Calculated properties

| crystal | case | theory | aluminum–aluminum bond distance in the defect centre (cell of 64 sites, Brillouin zone sampled at one point) [Å] |
|---|---|---|---|
| sphalerite TeZn | zinc-site aluminum complexed with zinc-site aluminum, charge state 0, Cs symmetry | HSE06 at r2SCAN's lattice | 2.549 |